Within N12-SX, ordered HgSi0.5Ge0.5Te [Pm] (remark: doubtful: it includes the strain energy of another functional's geometry) is found to have an excess enthalpy over a mechanical mixture of P3m1 HgGeTe and P3m1 HgSiTe of 2.033 meV atom⁻¹.